First-principles data

La₄O₁₉Pt₆ (I23, #197) | r²SCAN | V/N 12.8 Å^3/atom